UIr2Si2 (P4/nmm), (100) surface, 6.1 Å film
functional: PBEsol+SOC
remark: not the ground state
surface energy per unit area: 2.20 J m-2

Co₇Mo₅W (R3m)
functional: DFT (PBEsol)
cell parameter a: 4.689 angstrom
c-axis length: 25.16 angstrom

TlSbO₄(1 0 0) (Cmmm), 10.3 Å film
functional: AM05
remark: doubtful: it includes the strain energy of another functional's geometry
surface energy per unit area: 1.46 J m-2

PdCa₂O₄ (Fd3̄m)
functional: N12
mean atomic volume: 14.0 Å³/atom

Y2Ni2Cu3 (C2/m), (100) surface, 4.4 Å film
functional: BEEF-vdW
electronic density of states near the Fermi level (within about 0.2 eV): 0.470 states/eV per atom

Ru₆TaTi (P4/mmm), neutral antisite tantalum on the ruthenium sublattice (next to 8 Ru and 4 Ti), 32-atom cell, from the pure elements
functional: PET-OMat-S (machine-learned potential)
E_form: -0.87 eV

Pt₂YGe₂ (Cmme), arsenic atom occupying a germanium lattice site (4-fold site), 1 in 12
functional: r2SCAN meta-GGA
substitutional energy: 0.27 eV

AlAu₄Ti₃(1 0 0) (I4/mmm), 4.4 Å film
functional: HSE06 hybrid DFT
remark: doubtful
work function Φ: 4.32 eV

TaZr₂HfSe₈ (C2/m), neutral selenium vacancy (site 1 of 4), 24-atom cell, from the pure elements
functional: HSE06+D3(BJ)
remark: doubtful: it includes the strain energy of another functional's geometry
E_form: 4.11 eV

Sr2Ag2Ge (C2/c), (010) surface, 11.9 Å film
functional: HSEsol
work function Φ: 2.98 eV

TlCdBr3 (Pnma), (010) surface, 6.1 Å film
functional: HSE06 hybrid DFT
calculated smallest direct gap: 4.431 eV

In₃TiZr₄(1 0 0) (I4/mmm), 10.8 Å film
functional: LDA (VWN)
calculated energy band gap: 0.00 eV

AlGeTe₃ (P3̄1m)
functional: r2SCAN meta-GGA
orientationally averaged effective hole mass (harmonic average): 0.319 m_e

NiNaO₆I(112̄0) (P312), 7.4 Å film
functional: HISS
maximum spin magnetic moment on a single atom: 0.836 μB

ZrScSi (P31m), germanium atom occupying a silicon lattice site (next to 6 Sc and 3 Zr), 1 in 18
functional: r2SCAN+SOC
substitutional energy: -0.14 eV

BiNbZr (Fmmm)
functional: DFT (PBEsol)
electronic density of states near the Fermi level (within about 0.4 eV): 0.581 states/eV per atom
G_VRH: 25.38 GPa
polycrystalline Young's modulus (Hill): 71.00 GPa
Poisson's ratio from the Hill-averaged bulk and shear moduli: 0.399
longitudinal wave velocity of the polycrystalline aggregate: 3.891 km s⁻¹
transverse sound velocity vt of the polycrystalline aggregate: 1.595 km s⁻¹